DFT results

* rhombohedral ordered Sc0.4In0.4Al0.2N (R-3m, No. 166), neutral In vacancy (V_In), supercell of 40 atoms: hybrid DFT (HSE06) theoretical width of the largest electronic gap close to E_F 1.454 eV, theoretical gap between the highest occupied and lowest unoccupied levels 0.000 eV, max. atomic spin moment m_s 0.527 μ_B
* cubic strontium (Im-3m, No. 229), (111) surface plane, 13.5 Å thick: WC E_vac − E_F 0.9 eV [lab value: Sr (Fm-3m): work function 2.76 eV]
* hexagonal AsCsZn (P-6m2, No. 187): HISS+SOC theoretical minimum direct band gap 1.271 eV
* orthorhombic N2STi2 (Cmc21, No. 36), (010) surface plane, 8.9 Å thick: DFT (r2SCAN) surface formation energy 1.3 J/m²
* orthorhombic Rh2Ta (Cmcm, No. 63): MACE-MPA-0 (machine-learned potential) formation enthalpy -0.5 eV/atom
* trigonal Rh3SbZn2 (P-3m1, No. 164), (11-20) surface plane, 6.5 Å thick: WC theoretical E_g 0.0 eV
* trigonal F6MgZn2 (P-31m, No. 162), (10-10) surface plane, 17.7 Å thick: DFT (PBEsol) electron affinity χ 3.4 eV
* tetragonal Al2MoRu3 (P4/mmm, No. 123), (101) surface plane, 8.5 Å thick: DFT-LDA DOS within ~0.2 eV of E_F 0.764 states/eV per atom